Relaxed structures from a DFT study of AlH(CH3) adsorbed on Al-terminated Al3Ta(110) precovered with 8.6 Cl per nm²

They can include metastable forms and reference structures, such as a clean host or a free molecule. Learned potentials proposed many of the starting structures, and made any amorphous part.

A slab (Al67CCl12H4Ta18), relaxed in rev-vdW-DF2 with the first 48 atoms held:
102
Lattice="10.8783 0 0 -2.7196 12.8247 0 0 0 25" pbc="T T F"
Al 1.36 2.138 6
Al 4.079 2.138 6
Al 6.799 2.138 6
Al 9.518 2.138 6
Al -1.36 6.412 6
Al 1.36 6.412 6
Al 4.079 6.412 6
Al 6.799 6.412 6
Al -1.36 10.687 6
Al 1.36 10.687 6
Al 4.079 10.687 6
Al 6.799 10.687 6
Al 0 0 7.36
Ta 2.72 0 7.36
Al 5.439 0 7.36
Ta 8.159 0 7.36
Ta 0 4.275 7.36
Al 2.72 4.275 7.36
Ta 5.439 4.275 7.36
Al 8.159 4.275 7.36
Al 0 8.55 7.36
Ta 2.72 8.55 7.36
Al 5.439 8.55 7.36
Ta 8.159 8.55 7.36
Al 1.36 2.138 8.72
Al 4.079 2.138 8.72
Al 6.799 2.138 8.72
Al 9.518 2.138 8.72
Al -1.36 6.412 8.72
Al 1.36 6.412 8.72
Al 4.079 6.412 8.72
Al 6.799 6.412 8.72
Al -1.36 10.687 8.72
Al 1.36 10.687 8.72
Al 4.079 10.687 8.72
Al 6.799 10.687 8.72
Ta 0 0 10.079
Al 2.72 0 10.079
Ta 5.439 0 10.079
Al 8.159 0 10.079
Al 0 4.275 10.079
Ta 2.72 4.275 10.079
Al 5.439 4.275 10.079
Ta 8.159 4.275 10.079
Ta 0 8.55 10.079
Al 2.72 8.55 10.079
Ta 5.439 8.55 10.079
Al 8.159 8.55 10.079
Al 4.066 2.15 11.394
Al 6.811 2.153 11.389
Al -1.349 6.443 11.447
Al 1.359 6.405 11.424
Al 4.07 6.382 11.447
Al 6.798 6.415 11.428
Al -1.353 10.678 11.412
Al 6.79 10.682 11.42
Al 1.357 2.192 11.579
Al 9.533 2.178 11.588
Al 1.362 10.621 11.574
Al 4.066 10.642 11.562
Ta -0.008 4.391 12.719
Ta 2.718 8.416 12.709
Ta 8.152 8.548 12.745
Ta 5.451 4.293 12.824
Ta 0.011 12.814 12.787
Al 0.005 0 12.88
Al 2.692 4.287 12.913
Al 8.182 4.255 12.873
Al 0.018 8.534 12.905
Al 5.407 8.598 12.87
Al 2.725 12.811 12.86
Ta 5.453 12.809 12.863
Al 6.858 2.105 13.997
Al 4.061 2.193 14.049
Al 6.809 6.551 14.135
Al -1.348 10.595 14.095
Al 6.816 10.605 14.112
Al 1.319 6.412 14.24
Al 9.465 6.313 14.27
Al 4.076 6.456 14.253
Al 1.607 1.151 14.88
Cl -0.045 2.928 14.949
Cl 2.745 9.805 14.901
Al 1.133 11.657 14.9
Al 4.324 11.665 14.982
Al 9.239 0.959 15.208
H 7.056 2.566 15.579
Al 6.162 4.104 15.597
Cl 2.703 5.742 16.022
Cl -0.169 7.138 16.023
Cl 5.597 7.189 16.021
Cl 3.06 2.277 16.227
Cl 8.231 5.143 16.152
Cl -0.241 10.448 16.251
Cl 5.791 10.507 16.308
Cl 0.337 0.109 16.424
Cl 2.693 12.485 16.477
Cl 8.418 1.248 17.207
C 5.472 3.984 17.439
H 4.457 4.373 17.578
H 5.499 2.936 17.776
H 6.154 4.563 18.081

A slab (Al67CCl12H4Ta18), relaxed in rev-vdW-DF2 with the first 48 atoms held:
102
Lattice="10.8783 0 0 -2.7196 12.8247 0 0 0 25" pbc="T T F"
Al 1.36 2.138 6
Al 4.079 2.138 6
Al 6.799 2.138 6
Al 9.518 2.138 6
Al -1.36 6.412 6
Al 1.36 6.412 6
Al 4.079 6.412 6
Al 6.799 6.412 6
Al -1.36 10.687 6
Al 1.36 10.687 6
Al 4.079 10.687 6
Al 6.799 10.687 6
Al 0 0 7.36
Ta 2.72 0 7.36
Al 5.439 0 7.36
Ta 8.159 0 7.36
Ta 0 4.275 7.36
Al 2.72 4.275 7.36
Ta 5.439 4.275 7.36
Al 8.159 4.275 7.36
Al 0 8.55 7.36
Ta 2.72 8.55 7.36
Al 5.439 8.55 7.36
Ta 8.159 8.55 7.36
Al 1.36 2.138 8.72
Al 4.079 2.138 8.72
Al 6.799 2.138 8.72
Al 9.518 2.138 8.72
Al -1.36 6.412 8.72
Al 1.36 6.412 8.72
Al 4.079 6.412 8.72
Al 6.799 6.412 8.72
Al -1.36 10.687 8.72
Al 1.36 10.687 8.72
Al 4.079 10.687 8.72
Al 6.799 10.687 8.72
Ta 0 0 10.079
Al 2.72 0 10.079
Ta 5.439 0 10.079
Al 8.159 0 10.079
Al 0 4.275 10.079
Ta 2.72 4.275 10.079
Al 5.439 4.275 10.079
Ta 8.159 4.275 10.079
Ta 0 8.55 10.079
Al 2.72 8.55 10.079
Ta 5.439 8.55 10.079
Al 8.159 8.55 10.079
Al 4.071 2.146 11.398
Al 6.813 2.152 11.386
Al -1.352 6.444 11.446
Al 1.356 6.403 11.422
Al 4.065 6.382 11.446
Al 6.793 6.416 11.419
Al -1.352 10.674 11.411
Al 6.786 10.685 11.424
Al 1.36 2.19 11.584
Al 9.536 2.184 11.582
Al 1.365 10.619 11.565
Al 4.07 10.642 11.58
Ta -0.011 4.395 12.719
Ta 2.703 8.415 12.713
Ta 8.135 8.551 12.741
Ta 5.455 4.298 12.824
Ta 0.031 12.801 12.789
Ta 8.189 0.009 12.864
Al 2.692 4.277 12.916
Al 8.183 4.28 12.862
Al 0.001 8.533 12.899
Al 5.389 8.587 12.866
Al -2.691 12.816 12.861
Al 2.749 12.776 12.904
Al 6.878 2.141 13.987
Al 4.091 2.184 14.05
Al 6.797 6.565 14.12
Al -1.393 10.587 14.098
Al 6.75 10.61 14.108
Al 1.311 6.409 14.235
Al 9.457 6.327 14.275
Al 4.066 6.454 14.251
Al 1.676 1.095 14.898
Cl 2.687 9.755 14.904
Al 1.155 11.505 14.853
Al 9.383 1.054 15.041
Cl -0.045 2.969 14.971
Al 4.499 12.072 15.28
H 7.16 2.639 15.553
Al 6.193 4.139 15.594
Cl 2.7 5.731 16.023
Cl 5.604 7.143 16.036
Cl -0.152 7.155 16.015
Cl 3.073 2.293 16.226
Cl 8.264 5.161 16.172
Cl -0.338 10.447 16.244
Cl 5.743 10.403 16.262
Cl 0.323 0.206 16.468
Cl 2.555 12.412 16.538
Cl 8.204 0.807 16.991
C 5.506 3.957 17.434
H 4.5 4.367 17.583
H 5.503 2.899 17.74
H 6.198 4.498 18.097

A slab (Al67CCl12H4Ta18), relaxed in rev-vdW-DF2 with the first 48 atoms held:
102
Lattice="10.8783 0 0 -2.7196 12.8247 0 0 0 25" pbc="T T F"
Al 1.36 2.138 6
Al 4.079 2.138 6
Al 6.799 2.138 6
Al 9.518 2.138 6
Al -1.36 6.412 6
Al 1.36 6.412 6
Al 4.079 6.412 6
Al 6.799 6.412 6
Al -1.36 10.687 6
Al 1.36 10.687 6
Al 4.079 10.687 6
Al 6.799 10.687 6
Al 0 0 7.36
Ta 2.72 0 7.36
Al 5.439 0 7.36
Ta 8.159 0 7.36
Ta 0 4.275 7.36
Al 2.72 4.275 7.36
Ta 5.439 4.275 7.36
Al 8.159 4.275 7.36
Al 0 8.55 7.36
Ta 2.72 8.55 7.36
Al 5.439 8.55 7.36
Ta 8.159 8.55 7.36
Al 1.36 2.138 8.72
Al 4.079 2.138 8.72
Al 6.799 2.138 8.72
Al 9.518 2.138 8.72
Al -1.36 6.412 8.72
Al 1.36 6.412 8.72
Al 4.079 6.412 8.72
Al 6.799 6.412 8.72
Al -1.36 10.687 8.72
Al 1.36 10.687 8.72
Al 4.079 10.687 8.72
Al 6.799 10.687 8.72
Ta 0 0 10.079
Al 2.72 0 10.079
Ta 5.439 0 10.079
Al 8.159 0 10.079
Al 0 4.275 10.079
Ta 2.72 4.275 10.079
Al 5.439 4.275 10.079
Ta 8.159 4.275 10.079
Ta 0 8.55 10.079
Al 2.72 8.55 10.079
Ta 5.439 8.55 10.079
Al 8.159 8.55 10.079
Al 4.09 2.14 11.367
Al 6.809 2.146 11.426
Al -1.355 6.426 11.408
Al 1.344 6.411 11.396
Al 4.055 6.389 11.382
Al 6.776 6.41 11.405
Al -1.35 10.667 11.422
Al 1.4 10.661 11.371
Al 6.776 10.677 11.388
Al 1.365 2.161 11.566
Al 9.523 2.193 11.589
Al 4.081 10.651 11.613
Ta 0.014 4.368 12.719
Ta 2.676 8.47 12.739
Ta 8.173 0.018 12.841
Al 2.699 4.309 12.844
Ta 5.422 4.288 12.798
Ta 0.005 12.785 12.804
Al 5.44 0.012 12.891
Al 8.178 4.318 12.943
Al 5.405 8.514 12.927
Ta 8.122 8.521 12.93
Al -2.697 12.8 12.868
Al -0.026 8.508 13.005
Al 3.793 2.111 13.933
Al 1.293 10.697 13.927
Al 6.735 10.682 14.042
Al 6.985 2.178 14.106
Al -1.307 6.337 14.123
Al 1.382 6.375 14.087
Al 4.047 6.408 14.092
Al 6.752 6.362 14.118
Al -1.339 10.64 14.163
Al 9.435 1.263 14.874
Cl 0.249 2.934 14.896
H 8.007 8.553 14.867
Al 4.397 11.841 15.069
Al 1.722 0.777 15.19
Cl 2.893 9.732 15.193
Cl 5.202 3.156 15.397
Cl 2.807 6.024 16.048
Cl 8.188 2.666 16.164
Cl 5.983 10.284 16.195
Cl 6.536 6.572 16.392
Cl -1.074 10.152 16.415
Cl 10.659 0.221 16.497
Cl -1.042 6.647 16.485
Al 8.252 8.281 16.642
Cl 3.444 12.636 16.812
Cl 2.803 1.394 16.95
C 7.871 8.699 18.512
H 7.651 9.766 18.653
H 7.031 8.11 18.906
H 8.77 8.461 19.104

A slab (Al67CCl12H4Ta18), relaxed in rev-vdW-DF2 with the first 48 atoms held:
102
Lattice="10.8783 0 0 -2.7196 12.8247 0 0 0 25" pbc="T T F"
Al 1.36 2.138 6
Al 4.079 2.138 6
Al 6.799 2.138 6
Al 9.518 2.138 6
Al -1.36 6.412 6
Al 1.36 6.412 6
Al 4.079 6.412 6
Al 6.799 6.412 6
Al -1.36 10.687 6
Al 1.36 10.687 6
Al 4.079 10.687 6
Al 6.799 10.687 6
Al 0 0 7.36
Ta 2.72 0 7.36
Al 5.439 0 7.36
Ta 8.159 0 7.36
Ta 0 4.275 7.36
Al 2.72 4.275 7.36
Ta 5.439 4.275 7.36
Al 8.159 4.275 7.36
Al 0 8.55 7.36
Ta 2.72 8.55 7.36
Al 5.439 8.55 7.36
Ta 8.159 8.55 7.36
Al 1.36 2.138 8.72
Al 4.079 2.138 8.72
Al 6.799 2.138 8.72
Al 9.518 2.138 8.72
Al -1.36 6.412 8.72
Al 1.36 6.412 8.72
Al 4.079 6.412 8.72
Al 6.799 6.412 8.72
Al -1.36 10.687 8.72
Al 1.36 10.687 8.72
Al 4.079 10.687 8.72
Al 6.799 10.687 8.72
Ta 0 0 10.079
Al 2.72 0 10.079
Ta 5.439 0 10.079
Al 8.159 0 10.079
Al 0 4.275 10.079
Ta 2.72 4.275 10.079
Al 5.439 4.275 10.079
Ta 8.159 4.275 10.079
Ta 0 8.55 10.079
Al 2.72 8.55 10.079
Ta 5.439 8.55 10.079
Al 8.159 8.55 10.079
Al 4.094 2.143 11.366
Al 6.804 2.142 11.424
Al -1.358 6.417 11.416
Al 1.36 6.397 11.384
Al 4.064 6.394 11.382
Al 6.79 6.414 11.408
Al -1.351 10.669 11.429
Al 1.393 10.657 11.429
Al 6.782 10.681 11.417
Al 1.366 2.17 11.553
Al 9.515 2.193 11.57
Al 4.076 10.657 11.59
Ta 0.022 4.363 12.703
Ta 2.686 8.478 12.747
Ta 8.165 0.015 12.836
Al -0.002 0.054 12.836
Ta 5.435 4.299 12.797
Ta 0.001 12.795 12.78
Al 5.438 0.004 12.896
Al 2.711 4.282 12.854
Al 8.181 4.288 12.935
Al 0.038 8.443 12.879
Al 5.428 8.543 12.924
Ta 8.172 8.525 12.972
Al 3.85 2.107 13.946
Al 7.012 2.167 14.101
Al -1.297 6.256 14.124
Al 1.395 6.358 14.084
Al 4.057 6.418 14.08
Al 6.75 6.372 14.104
Al 1.22 10.742 14.095
Al 6.742 10.692 14.109
H -1.345 8.888 14.183
Al -1.463 10.835 14.159
Al 9.425 1.188 14.906
Cl 0.204 2.92 14.883
Al 1.721 0.898 15.122
Cl 2.977 9.7 15.086
Al 4.354 11.856 15.061
Cl 5.279 3.222 15.36
Al 8.114 8.176 15.892
Cl 2.8 6.024 16.038
Cl -0.116 10.352 16.052
Cl 8.198 2.519 16.257
Cl 5.802 10.486 16.273
Cl -1.089 6.544 16.401
Cl 6.456 6.566 16.416
Cl 10.777 0.156 16.48
Cl 3.153 12.668 16.652
Cl 2.781 1.701 16.831
H 8.285 10.252 17.52
C 8.236 9.16 17.596
H -1.738 8.814 18.12
H 7.358 8.898 18.207

A slab (Al66Cl12Ta18), relaxed in rev-vdW-DF2 with the first 48 atoms held:
96
Lattice="10.8783 0 0 -2.7196 12.8247 0 0 0 25" pbc="T T F"
Al 1.36 2.138 6
Al 4.079 2.138 6
Al 6.799 2.138 6
Al 9.518 2.138 6
Al -1.36 6.412 6
Al 1.36 6.412 6
Al 4.079 6.412 6
Al 6.799 6.412 6
Al -1.36 10.687 6
Al 1.36 10.687 6
Al 4.079 10.687 6
Al 6.799 10.687 6
Al 0 0 7.36
Ta 2.72 0 7.36
Al 5.439 0 7.36
Ta 8.159 0 7.36
Ta 0 4.275 7.36
Al 2.72 4.275 7.36
Ta 5.439 4.275 7.36
Al 8.159 4.275 7.36
Al 0 8.55 7.36
Ta 2.72 8.55 7.36
Al 5.439 8.55 7.36
Ta 8.159 8.55 7.36
Al 1.36 2.138 8.72
Al 4.079 2.138 8.72
Al 6.799 2.138 8.72
Al 9.518 2.138 8.72
Al -1.36 6.412 8.72
Al 1.36 6.412 8.72
Al 4.079 6.412 8.72
Al 6.799 6.412 8.72
Al -1.36 10.687 8.72
Al 1.36 10.687 8.72
Al 4.079 10.687 8.72
Al 6.799 10.687 8.72
Ta 0 0 10.079
Al 2.72 0 10.079
Ta 5.439 0 10.079
Al 8.159 0 10.079
Al 0 4.275 10.079
Ta 2.72 4.275 10.079
Al 5.439 4.275 10.079
Ta 8.159 4.275 10.079
Ta 0 8.55 10.079
Al 2.72 8.55 10.079
Ta 5.439 8.55 10.079
Al 8.159 8.55 10.079
Al 4.069 2.15 11.417
Al 6.807 2.15 11.418
Al -1.354 6.446 11.449
Al 1.36 6.412 11.424
Al 4.073 6.378 11.449
Al -1.349 10.675 11.417
Al 6.791 10.675 11.418
Al 6.799 6.412 11.471
Al 1.348 2.186 11.573
Al 9.533 2.184 11.569
Al 1.372 10.639 11.573
Al 4.065 10.64 11.57
Ta 5.441 4.281 12.744
Ta -0.005 4.408 12.702
Ta 2.725 8.416 12.702
Ta 8.156 8.543 12.744
Ta 2.719 0 12.808
Ta 8.159 0 12.809
Al 5.438 0.025 12.867
Al 8.175 4.247 12.905
Al 2.699 4.257 12.904
Al 0.02 8.567 12.904
Al 5.423 8.575 12.904
Al 8.159 12.799 12.867
Al 4.088 2.215 14.098
Al 6.787 2.211 14.1
Al -1.369 10.608 14.097
Al 6.809 10.612 14.099
Al 1.36 6.411 14.236
Al 4.092 6.406 14.269
Al 6.799 6.411 14.309
Al 9.506 6.416 14.268
Al 1.596 1.156 14.916
Al 9.283 1.155 14.918
Cl -0.002 3.021 14.907
Cl 2.72 9.803 14.908
Al 1.12 11.669 14.917
Al 4.314 11.668 14.918
Cl 8.157 5.548 16.014
Cl 2.724 5.573 15.989
Cl -0.002 7.25 15.988
Cl 5.442 7.277 16.012
Cl 3.053 2.223 16.316
Cl 7.821 2.209 16.321
Cl -0.337 10.602 16.316
Cl 5.774 10.616 16.323
Cl 0.001 0.355 16.481
Cl 2.714 12.47 16.48
